Calculated properties

DFT-LDA run on Ba2In2Zn3 (C2/m, #12), neutral Zn_i, 28-atom supercell, referenced to the pure elements (remark: doubtful: it includes the strain energy of another functional's geometry) finished: formation energy E_f = 0.03 eV